Within harmonic transition-state theory on rev-vdW-DF2, CCO* → C2* + O* on Ru(0001) (remark: this method missed its lab check on barriers) is found to have a log10 of the forward rate constant in s⁻¹ (200 °C) of -8.1, a log10 of the forward rate constant in s⁻¹ (300 °C) of -4.7, a log10 of the forward rate constant in s⁻¹ (400 °C) of -2.2 and a log10 of the backward rate constant in s⁻¹ (300 °C, per site at unit coverages) of -5.2.

Within HSE06, the gold–carbon complex (Au(Si)–Cᵢ) in diamond cubic elemental silicon (Fd3̄m) (charge -2, spin 1/2, about Cs symmetry, nucleus: Si with 4 Si at 2.33 to 2.37 Å, 3.29 Å from the atom with the most spin, mean of 2 alike) (remark: the isotropic part lacks core polarization) is found to have a principal ²⁹Si hyperfine value (smallest in size) of -63.9 MHz, a principal ²⁹Si hyperfine value (middle in size) of -64.5 MHz and a principal ²⁹Si hyperfine value (largest in size) of -82.4 MHz.